Formula  Symmetry  Theory  N(E) within ~0.4 eV of EF [states/eV per atom]
hexagonal InP₂N₃  P6/mmm  r²SCAN+rVV10  0.200